Simulation summary

We ran r2SCAN+D3(BJ)-ATM on the (001) surface of Al2O3 (space group P21/c) (10.1 Å film) and found that its ionization energy is 7.78 eV.

When S-site I (site 2 of 3) in As₂S₅ (space group C2/c) (on 1 of 20 sublattice sites) is calculated with r2SCAN+D3(BJ), the average nearest-neighbor distance at the doped site is 2.545 angstrom and the relative change in volume per atom is 6.144 %.

When In substituting for Mn in MnAl (space group Pm-3m) (1 in 16) is calculated with PET-OMat-S (machine-learned potential), the ΔE_sub is 2.42 eV.

When LaCu₃ (space group P6₃/mmc) is calculated with HSE06, the calculated electronic band gap is 0.00 eV.

When a (101̄0)-oriented Zr₃FeAl₃Si₂ surface (space group P6̄2m) (22.8 Å thick film) is calculated with PET-OMat-S (machine-learned potential), the specific surface energy is 1.53 J/m2.

When Pt3Sn4 (space group C2/m) is calculated with PET-OMat-S (machine-learned potential), the formation energy per atom is -0.48 eV/atom.

We ran TM on a neutral Se vacancy (next to 3 Li, 2 Mn and 1 Sc) in Li₂ScMnSe₄ (space group P2/m) (32-atom supercell, referenced to the pure elements) (remark: doubtful: it includes the strain energy of another functional's geometry) and found that its E_f is 1.63 eV.

We ran r2SCAN on pyrochlore Y₂Ir₂O₇ and found that its Poisson's ratio from the Hill-averaged bulk and shear moduli is 0.331, its longitudinal sound velocity vl (polycrystalline) is 6.204 km/s, its transverse acoustic velocity vT in polycrystalline form is 3.115 km/s and its elastic Debye temperature θD is 455.6 K.

When the (110) surface of WFePt2 (space group P4/mmm) (3.8 Å film) is calculated with PBEsol, the calculated electronic band gap is 0.00 eV.

We ran PBEsol on the (100) surface of Ru2Rh3Pt4 (space group C2/m) (21.8 Å film) and found that its specific surface energy is 3.12 J/m2.

When the (010) surface of CaYCuTe3 (space group P21/m) (6.3 Å film) is calculated with BLYP, the calculated electronic band gap is 0.29 eV.

We ran PBEsol on Zn-site vanadium in Hg₃ZnTe₄ (space group R3m) (on 1 of 4 sublattice sites) and found that its ΔE_sub is 1.37 eV.

We ran r2SCAN+D3(BJ) on Ca5ZnO6 (space group C2/m) and found that its electron effective mass m* is 0.43 m_0.

When Ga substituting for W in a sheet of WSeTe (25% Ga) is calculated with PBEsol+SOC (remark: doubtful), the WF is 5.11 eV.

We ran SevenNet-l3i5+D3(BJ) (machine-learned potential) on LiNbFeSn (space group F4̄3m) and found that its atomic volume is 14.8 Å³/atom.

We ran r2SCAN+rVV10 on Si-site Pb in Sc₃SiC (space group Pm3̄m) (on 1 of 8 sublattice sites) and found that its ΔE_sub is -0.23 eV.